Task: estimate the HSE06 ΔSCF on r²SCAN+rVV10 geometries result for a surface Ga atom (bonded to 4 O, and to N of the adsorbate; 1.7 Å below the adsorbate-free surface's top heavy atom) beside intact adsorbed HfCp(NMe2)3 on bare amorphous InGaZnO4 (coverage 0.86 per nm²) (remark: its lab check passed, but had no case like this; one small patch, and a learned potential made the glass; its calibration, in a metal, may not carry over).
Answer: core-level Ga 2p3/2 binding energy (from the vacuum level of the adsorbate-free surface, calibrated to one measured line) 1122.96 eV